PBEsol+SOC run on beta-aluminium titanate, Mo_Ti, 1 in 6 finished: net spin moment of the cell = 1.996 μB, largest spin moment on one atom = 1.507 μB, largest orbital moment on one atom, in size = 0.061 μB
PET-OMat-S (machine-learned potential) run on Pt2Cu2Al (R-3m, rhombohedral), neutral Cu_Al, 35-atom cell, from the pure elements finished: defect formation energy = 0.03 eV
HISS+SOC run on TaNbVW (F-43m), (110) surface, 6.7 Å film (remark: doubtful: it includes the strain energy of another functional's geometry) finished: surface energy = 2.89 J/m2
MACE-MPA-0 (machine-learned potential) run on Ti5IrGa2 (I4/mmm), (100) surface, 11.3 Å film finished: surface energy = 1.66 J/m2
r²SCAN+D3(BJ) run on Zr3S2Se4 (C2/m, monoclinic), isolated sheet, 2 layers finished: mean distance to the nearest neighbour = 2.611 Å, height between the outermost atoms = 9.326 Å, mean spacing of the layers = 6.121 Å
r²SCAN+rVV10 run on HfPtSi2(0 1 0) surface (Pmn21, orthorhombic), 5.7 Å film finished: calculated band gap = 0.00 eV
r2SCAN meta-GGA run on Fe3Ni4(0 1 0) surface (Immm, orthorhombic), 8.8 Å film finished: work function = 4.53 eV
rSCAN run on Ti6Rh7Al16 (Fm-3m), Zr substituting for Ti, 1 in 6 (remark: doubtful: it includes the strain energy of another functional's geometry) finished: substitution energy = -0.46 eV
HSE06 hybrid DFT run on Ta4VMoC4 (P-1, triclinic), neutral Va_C (next to 1 Mo, 3 Ta and 2 V), 30-atom cell, from the pure elements (remark: doubtful: it includes the strain energy of another functional's geometry) finished: defect formation energy = 0.28 eV
r²SCAN+rVV10 run on CoPt2Ni (R-3m) (remark: doubtful: it includes the strain energy of another functional's geometry) finished: energy of formation = -0.08 eV/atom
DFT-LDA run on Ag14InSn (P4/mmm, tetragonal) finished: density of states within about 0.4 eV of the Fermi level = 0.285 states/eV per atom
r²SCAN+SOC run on Hf4ZrN4 (I4/m, tetragonal), W_Hf, 1 in 16 finished: density of states within about 0.4 eV of the Fermi level = 0.371 states/eV per atom
HSE06 hybrid DFT run on LaCu2O4 (I41/a, tetragonal), Ag_Cu, 1 in 8 (remark: doubtful: the cells may differ in a second way, such as a distortion that only some of them made, so their differences needn't come from the stated change) finished: largest spin moment on one atom = 0.704 μB
vdW-DF-cx run on BaFe2Se4 (I4/m, tetragonal) (remark: not the ground state; doubtful: it includes the strain energy of another functional's geometry) finished: energy of formation = -0.72 eV/atom
PBEsol+DMFT run on MoRuGe(11-20) surface (P-6m2, hexagonal), 8.4 Å film finished: largest lasting moment of a d shell in the paramagnet = 0.196 μB, largest instantaneous moment of a d shell = 1.827 μB, mass enhancement of the quasiparticles = 1.152
DFT (PBEsol) run on edgarite (Nb3FeS6) finished: density of states within about 0.4 eV of the Fermi level = 0.378 states/eV per atom, spin polarisation near the Fermi level = 4.56 %, largest spin moment on one atom = 0.542 μB; vs observed: ordered moment 3.8 μB (for Fe, 4.2 K)
HSE06 hybrid DFT run on Pd5Ni (P4/mmm) finished: density of states within about 0.2 eV of the Fermi level = 0.542 states/eV per atom, spin polarisation near the Fermi level = -68.08 %, largest spin moment on one atom = 1.369 μB
HSE12 run on Cd2ZnSe3, (110)-oriented film, about 8 Å thick ({21-30} on the underlying hexagonal axes), with Te for the outermost Se finished: calculated smallest direct gap = 2.899 eV
HLE16 run on elpasolite Rb2NaCrF6 (remark: doubtful) finished: calculated widest gap near the Fermi level = 2.630 eV
r2SCAN meta-GGA run on Zr2Ru3PdSi3(1 1 0) surface (Amm2, orthorhombic), 7.1 Å film finished: mean distance to the nearest neighbour = 2.436 Å, distance between the film's outermost nuclei = 6.060 Å, shortest distance between two atoms = 2.320 Å
DFT (PBEsol) run on CaAu2Ge2 (I4/mmm), neutral H interstitial, 25-atom cell finished: density of states within about 0.4 eV of the Fermi level = 0.305 states/eV per atom
r²SCAN+D3(BJ) run on Zr2TeSe3 (Pmn21, orthorhombic) finished: energy of formation = -1.43 eV/atom
r2SCAN meta-GGA run on Ag2Zn3Ga2(0 0 1) surface (C2/m, monoclinic), 6.5 Å film finished: work function = 4.64 eV
PBEsol+SOC run on Mg2CuAs2O8 (P-1, triclinic) finished: largest spin moment on one atom = 0.607 μB, largest orbital moment on one atom, in size = 0.097 μB
r2SCAN meta-GGA run on La3Cu4P4 (Immm, orthorhombic), neutral Va_P (5-fold site), 33-atom cell, from the pure elements finished: defect formation energy = 3.24 eV
vdW-DF-C09 run on YRh3P(1 0 0) surface (I4mm, tetragonal), 7.9 Å film finished: density of states within about 0.2 eV of the Fermi level = 0.586 states/eV per atom
TASK run on Ba2Nb2O7 (Cmc21, orthorhombic), Hf_Nb (6-fold site), 1 in 8 finished: net spin moment of the cell = 1.021 μB, largest spin moment on one atom = 0.463 μB
PET-OMat-S (machine-learned potential) run on Au2InAlTe4 (I-42m, tetragonal) finished: highest zone-centre vibration of the computed cell = 284.6 cm⁻¹
LC-ωPBE run on Na2CdPbO4 (P2/m, monoclinic) finished: calculated widest gap near the Fermi level = 7.053 eV, calculated gap between filled and empty levels = 7.053 eV
vdW-DF2 run on MgCd5S2Se4 (R3, rhombohedral), P_Se (next to 3 Cd and 1 Mg), 1 in 8 (remark: doubtful: it includes the strain energy of another functional's geometry) finished: substitution energy = 2.11 eV
DFT-LDA run on silicon carbide (R3m, rhombohedral), isolated sheet, 3 layers finished: mean electron mass = 0.44 m_e
PET-OMat-S (machine-learned potential) run on Pd6Ag2B (Fm-3m, cubic) finished: bulk modulus = 141 GPa